First-principles data

| formula | space group | case | functional | calculated electronic band gap [eV] |
|---|---|---|---|---|
| RaSnF6 | R-3, #148 | - | HSE06 | 7.72 |
| Al3BP4 | Amm2, #38 | on the lattice of Ga3BP4 | HISS | 2.01 |